optB88-vdW gives SnPbGe2CSi3 (space group Pm) (remark: doubtful: the cell and its end members may not have kept one structure) a mixing energy relative to SnPbGe3Si3 and SnPbC3Si3 in the Pm structure of 68.48 meV per atom.